First-principles data

| compound | space group | system | theory | volume [Å³/atom] |
|---|---|---|---|---|
| CrPt6Au | P4/mmm | spins alternating (100) planes | r²SCAN | 15.3 |
| MgLa3Ce3Sn | P-4m2 | +2% biaxial strain in the (110) plane | PBEsol | 29.2 |
| In6AsP5 | P31m | - | HSE06 | 26.1 |
| MgIrAgIn | F-43m | - | r²SCAN | 17.0 |
| chalcopyrite MgGeAs2 | - | - | PBEsol | 24.7 |
| Pb2ZnHgTe4 | Cmmm | - | PET-MAD-S 1.6 (machine-learned potential) | 32.1 |
| Ni6BBi2 | Fm-3m | -0.5% uniaxial strain along [110] | PET-OMAD-S (machine-learned potential) | 12.8 |
| La3IrNi2Pb3 | P-62m | - | PET-MAD-S 1.6 (machine-learned potential) | 23.9 |